initially bare Al(111), then modified (added O: 4.8 per nm²), recoil ejection of Al from the surface, kick along the outward normal to the Al atom, which has 8 Al-Al and 2 Al-O bonds to the surface and lies 0.70 Å below the highest atom, 0.83 nm² cell at 0 K, one trajectory after a recoil of 6.754 eV by r²SCAN molecular dynamics → instantaneous restoring force experienced by Al at time 7.85 fs 0.98 eV/Å, instantaneous restoring force experienced by Al at time 15.95 fs 0.82 eV/Å, instantaneous restoring force experienced by Al at time 22.92 fs 1.66 eV/Å, instantaneous restoring force experienced by Al at time 31.96 fs 2.12 eV/Å, instantaneous restoring force experienced by Al at time 42.26 fs 2.05 eV/Å, instantaneous restoring force experienced by Al at time 52.21 fs 1.75 eV/Å